a-InGaZnO (In:Ga:Zn = 1:1:2), O atom (bonded to 2 Ga and 1 Zn at 1.83 to 2.00 Å), quenched structure 3, no defects; LAK on r2SCAN geometries (remark: such values missed their lab check; a learned potential made the glass); ¹⁷O QCC (C_Q) 5.57 MHz
bare β-Si3N4(10-10), etch step *NH + HBr(g) → Br (on 1 Si) + *NH-H (HBr splitting its H-Br bond; once the site has reacted with 1 HBr), 1.32 nm² cell; RPBE//r2SCAN+rVV10 (remark: not checked against measurements; a barrierless path may exist); barrier height ΔE‡ above the adsorbed pre-reaction complex 0.08 eV; relative TS energy (separated reactants = 0) -0.01 eV
Si(110) covered with hydrogen except at the reacting site, band of the Si-H stretch of SiH bonded to Si (one mode per cell) at the reacting site after the step SiH3* → SiH* + H2(g) (at two bonded surface atoms (Si-SiH3 and Si-H)), cell area 1.3 nm²; r2SCAN+rVV10 (remark: the product may have lower forms); d_avg of the bonds involved in the stretching mode 1.523 Å; interatomic force constant along the bond axis, from the Cartesian Hessian 14.2 eV/Å²
h-BN in P63/mmc, vacancy of N next to interstitial H, at the measured lattice, charge +1, spin 1/2, about Cs symmetry, nucleus: B with 2 N at 1.39 to 1.40 Å, with the most spin, mean of 2 alike; DD-PBE0 on HSE06 geometries (remark: this charge is never the stable one); isotropic hyperfine parameter a for ¹¹B 148 MHz; ¹¹B anisotropic hyperfine constant b (A∥ = a + 2b) 17.7 MHz; nuclear quadrupole coupling constant of ¹¹B -4.20 MHz; atomic spin population (Voronoi partitioning) 0.309 electrons
alpha-quartz SiO2 in P3_221, No. 154, substitutional sulfur impurity at the oxygen site; DD-RSH-CAM; nearest-neighbor S-O distance (charge state +2) 1.67 Å; S dopant offset from the lattice site at q = +2 1.10 Å; nearest-neighbor S-Si distance (charge state +1) 2.17 Å; S dopant offset from the lattice site at q = +1 0.66 Å; nearest-neighbor S-Si distance (charge state 0) 2.06 Å; S dopant offset from the lattice site at q = 0 0.65 Å
Gd-doped tetragonal (P42/nmc) ZrO2 with Gd on 6.25% of cation sites and compensating vacancies on 1.56% of O sites, Zr30Gd2O63 SQS supercell, one configuration, matched to the polar phase's (111) plane at 0% biaxial strain, own lowest-energy orientation; r2SCAN+rVV10; cell volume normalized per cation site 33.93 Å^3; mean in-plane stress (tensile positive) 0.6 GPa
near-interface O vacancy in the nitrided SiO2/4H-SiC system on the polar (0001) and (000-1) faces, d = 4.3 Å into a-SiO2 from interface #2, 4H-SiC(000-1) (C face)/SiO2 (nitrided), site CN = 2 (to Si); HSE06 (remark: one site in one model; one charge is only metastable; this method missed its lab check; includes rebonding); fixed-geometry +1 → 0 level above the valence-band edge of 4H-SiC 3.59 eV; structural relaxation energy after vertical charging, q = +1 to q = 0 4.17 eV; ΔQ = (Σ m_i ΔR_i²)^½ between charge states +1 and 0 13.5 amu^½ Å
YAG (Al5Y3O12), substitutional erbium impurity at the yttrium site; r2SCAN with HSE06 band edges; sole stable charge state 0.00 e
AlN in P6_3mc, No. 186, (01-12) face, structure: wurtzite, slab: 18.3 Å, relaxation cell: 1×1, cut: corrugated (0.61 Å interlock), termination: N on both sides, site: Al on one of the two faces, depth below the outermost atom: 1.88 Å; r2SCAN (remark: may depend on the slab's thickness); vertical shift from the bulk lattice site (positive towards the vacuum) 0.02 Å; displacement parallel to the surface from the ideal bulk site 0.02 Å; Bader effective charge Q 1.90 e; nearest Al–N separation 1.89 Å; atomic moment μ_at 0.06 Bohr magnetons
tetragonal P42/nmc phase of HfO2 with Al (12.5% of cation sites) and Ce (6.25% of cation sites), charge-balanced by vacancies on 3.12% of the O sublattice, zero pressure, one Hf26Al4Ce2O62 SQS; HSE06 (remark: not checked against measurements; the tetragonal cell is distorted, and is tetragonal only on average); pseudocubic short-axis length 5.073 Å; second-longest pseudocubic lattice parameter 5.080 Å; long-axis lattice parameter of the pseudocubic cell 5.213 Å
SiOₓ glass (x = 1.5, simulated as Si44O66), reaction Si-Si + HF → Si-F + H-Si of one molecule with one Si-Si bond, single reaction site chosen for low E_TS, 2.42 Å bond, first shell of attacked Si: 2 O and 2 Si, of leaving Si: 2 O and 2 Si, θ at the leaving atom = 101°, 105° and 125° relative to the bond; r2SCAN on r2SCAN+rVV10 geometries (remark: barely checked against measurements; the glass is a bond-switching model; other bonds change too; probably about 0.2 eV too low, to judge by coupled cluster on molecules); saddle-point energy (isolated molecule + pristine glass taken as zero) 0.73 eV; energy barrier relative to the most stable pre-reaction complex at the bond 1.02 eV
clean (100) surface of MgO, Cl atom (bonded to Mo) of intact adsorbed MoO2Cl2, adsorbed at an areal density of 0.71/nm²; r2SCAN on r2SCAN+rVV10 geometries (remark: a bond of the surface opens); Cl Bader charge (ground state) -0.51 e
amorphous-phase HfO2, θ(F) = 6.7 nm⁻², reaction HfI2* + F* + SiI4(g) → HfI3* + SiFI3(g) at a top Hf atom (originally bonded to 5 F and 1 O), 1.19 nm² surface cell; r2SCAN+rVV10 (remark: not checked against measurements; a state may be metastable; one patch of a glass that a learned potential made; the surface is metastable, as it has a lower form); energy of reaction for ligand uptake -0.07 eV
Ge-doped 3C-SiC (F-43m, 7.6×10²⁰ cm⁻³, 1.56% of C sites substituted), without spin-orbit coupling, periodic arrangement of neutral dopant atoms, undoped bulk r2SCAN cell dimensions; TASK on r2SCAN geometries (remark: not checked against measurements); number of free charge carriers in the host bands per impurity atom 0.00
SiCl3CH3* → SiCl2CH3* + Cl* on Ir(111); r2SCAN+rVV10//rev-vdW-DF2 (remark: not checked against measurements); Δ_rE for separately adsorbed species -1.62 eV
the reaction CH2C(C)O* + O* → CHC(C)O* + OH* on Mo(111); r2SCAN+rVV10//rev-vdW-DF2 (remark: not checked against measurements); Δ_rE for separately adsorbed species 0.44 eV
Cu4RbSe3 in P4/mmm, No. 123, r2SCAN-optimized geometry; r2SCAN + Boltzmann transport with a constant mean free path (remark: this method missed its lab check; so anisotropic that a polycrystal's value can lie far from the mean); ordinary low-field Hall coefficient R_H for B ∥ a at 295 K (negative for electrons) 13.9 ×10⁻¹⁰ m³/C; low-field ordinary Hall coeff. (295 K, B ∥ c, n-type negative) 7.29 ×10⁻¹⁰ m³/C; ordinary Hall coefficient R_0 in the weak-field limit at 295 K, averaged over directions (negative for electron-like carriers) 11.7 ×10⁻¹⁰ m³/C
RuO3 adsorbed on Ru(0001) precovered with 3.9 C per nm², 1.02 nm² cell; rev-vdW-DF2 (remark: the layer rearranges into a higher form than its reference, and a lower one may exist; an adsorbed state may be short-lived; the search may have missed a lower arrangement of the layer); shortest Ru(adsorbate)–Ru(surface) bond length 2.57 Å; shortest O–Ru bond length between adsorbate and surface 2.03 Å; ruthenium–oxygen bond length in the adsorbate 1.81 Å
rutile TiO2 in P42/mnm, interstitial H next to interstitial H, charge 0, spin 1, about C1 symmetry; PBEsol on HSE06 geometries; N↑ − N↓ summed over all H atoms 0.00 electrons; N↑ − N↓ summed over all O atoms 0.05 electrons; N↑ − N↓ summed over all Ti atoms 1.95 electrons
inward diffusion of P at the Ni-terminated δ-Ni2Si(100) surface, axes b < a < c, 1.9 P atoms/nm², from its most stable site on the surface to that up to 2.15 Å deep; r2SCAN+rVV10 on rescaled rev-vdW-DF2 geometries (remark: not checked against measurements; the saddle leads to a state with a displaced host atom); overall classical barrier height (ZPE excluded) 1.63 eV
AlClI2 adsorbed on Al-terminated Al3Ta(110); RPBE//rev-vdW-DF2 (remark: the same calculation in rev-vdW-DF2 missed its lab check on binding energies); ΔG of adsorption at 200 °C and a pressure of 10 Pa, harmonic adsorbate model -0.17 eV; ΔG of adsorption at 300 °C and a pressure of 10 Pa, harmonic adsorbate model 0.10 eV; ΔG of adsorption at 400 °C and a pressure of 10 Pa, harmonic adsorbate model 0.37 eV
CH3NHCH2C* → CH3NHCHC* + H* on Ni(111); RPBE//rev-vdW-DF2 (remark: not checked against measurements); Δ_rE for separately adsorbed species 0.02 eV
Fe(CO)3(N2)(g) dissociating to Fe(CO)2(N2)(g) and CO(g); B2GP-PLYP-D3(BJ)//ωB97X-D3(BJ) (remark: not checked against measurements; spin-contaminated; a ground state's spin is unsure; an electronic state is unsure); bond dissociation energy at 0 K 2.08 eV
*Ti(NH3)Cl → *Ti(NH3) + *Cl on the N/Ti-terminated TiN(100) facet; rev-vdW-DF2 (remark: this method missed its lab check; the top lies below the separated reactants or products); forward activation barrier from the adsorbed reactant 0.86 eV
Pt(acac)2 precursor on hydroxylated α-Al2O3(0001) (bridging OH density 15.3 per nm²), molecular adsorption, coverage 0.73 nm⁻²; r2SCAN+rVV10; deformation energy of the surface 0.09 eV; adsorbate distortion energy 0.05 eV; adsorbate-surface interaction energy E_int at the adsorbed geometry -1.75 eV; E_c^nl contribution to E_ads -0.91 eV
TiSi2 in Fddd, No. 70, C54, lattice parameters b < a < c, under purely uniaxial tensile stress in the [001] direction; r2SCAN; effective elastic modulus of the slowest sound wave at tensile strain ε = 5% 55.6 GPa; effective elastic modulus of the slowest sound wave at tensile strain ε = 7.5% 34.1 GPa
Mg in Im-3m, No. 229; LAK (remark: not checked against measurements; the lattice has imaginary phonons at 295 K in one or more functionals); ρ₀ × λ, isotropic constant electron mean free path 9.21 ×10⁻¹⁶ Ω m²
the reaction cyclo[CH(SiH3)CHCHCHCH]* → (Cp)* + SiH3* on Ru/Si-terminated CsCl-type RuSi(110); RPBE//rev-vdW-DF2 (remark: it probably has a faster way to split); forward activation barrier from the adsorbed reactant 0.90 eV; transition-state energy referenced to the vapour-phase reactant 0.16 eV
amorphous In-Ga-Zn oxide (In:Ga:Zn = 4:2:3), Zn atom (bonded to 4 O; 3.19 Å from the defect) at interstitial H (charge -1; as a hydroxyl; nearest metals Zn at 2.5 Å, In at 2.7 Å, In at 2.7 Å, In at 2.9 Å and Ga at 3.1 Å); LAK on r2SCAN geometries (remark: such values missed their lab check; a learned potential made the glass; it may ionize in a larger cell; metals trap two of the electrons, and in HSE06 such forms are almost never as stable as charge +1); QCC C_Q for Zn-67 -18.2 MHz
reaction RhCp(CO)2* + O* → Rh(CO)2* + cyclo[CH(O)CHCHCHCH]* on Rh(111) precovered with 10.2 O per nm², surface cell area 1.57 nm²; RPBE//rev-vdW-DF2 (remark: the barrier may be far too high, as the path may not begin at the reactant's lowest pose; the layer rearranges into a higher form than its reference, and a lower one may exist; the barrier may be too low, as DFT didn't follow the whole path; only an estimate, as no saddle converged); activation energy relative to the separately adsorbed reactants 2.73 eV
InGaZnO4 with an amorphous structure, O atom (bonded to 2 Ga and 1 Zn; 2.70 Å from the defect) at an O vacancy holding two H (charge 0; as two H on metals; the missing O was bonded to 2 In and 1 Ga; nearest metals In at 2.0 Å, Ga at 2.0 Å, In at 2.9 Å, Ga at 3.6 Å and Ga at 3.9 Å); LAK on r2SCAN geometries (remark: such values missed their lab check; a learned potential made the glass; includes a lasting rearrangement of the glass); ¹⁷O QCC (C_Q) 4.92 MHz
gas-phase electron-impact dissociative ionization ZrHCl3 + e⁻ → Cl⁺ + ZrHCl2 + 2e⁻; r2SCAN-D4//ωB97X-D3(BJ) (remark: not checked against measurements); thermochemical threshold E_th(0 K) 18.16 eV